First-principles data

| crystal | space group | case | theory | mean U by linear response in r2SCAN [eV] | mean V to the ligands by linear response in r2SCAN [eV] |
|---|---|---|---|---|---|
| monoclinic AgCrF₇ | C2/m | element: Ag | r²SCAN+U+V | 5.21 | 1.01 |
| Ni3Ti5Cl24 | C2/m | element: Ti | r²SCAN+U+V | 4.23 | 0.19 |